Computed values

At the r2SCAN meta-GGA level, Sr2Zn3Al [P-6m2] shows a volumetric mass density of 4.338 g/cm^3, a nearest-neighbor distance averaged over all atoms of 2.879 angstrom, an a of 4.567 angstrom, a c-axis length of 8.439 angstrom and an average nearest-neighbor distance at the 3-coordinate Zn site of 2.637 angstrom. At the r2SCAN meta-GGA level, Zn2GeSiP4 [I-4] shows a volumetric mass density of 3.803 g/cm^3, a nearest-neighbor distance averaged over all atoms of 2.293 angstrom, an a of 5.412 angstrom, a c-axis length of 10.60 angstrom and an average nearest-neighbor distance at the 4-coordinate P site of 2.328 angstrom. When HfSi (FeB type, Pnma) is measured, the density is 10.27 g/cm³. At the r2SCAN meta-GGA level, HfSi [P63/mmc] shows a volumetric mass density of 7.239 g/cm^3, a nearest-neighbor distance averaged over all atoms of 2.611 angstrom, an a of 4.577 angstrom, a c-axis length of 5.223 angstrom and a shortest interatomic distance involving Hf of 2.611 angstrom. According to r2SCAN meta-GGA, ScIrCu [Cmcm] has a volumetric mass density of 10.43 g/cm^3, a nearest-neighbor distance averaged over all atoms of 2.610 angstrom, an a of 4.181 angstrom, a b of 9.142 angstrom, a c-axis length of 5.012 angstrom and an average nearest-neighbor distance at the 15-coordinate Sc site of 3.028 angstrom.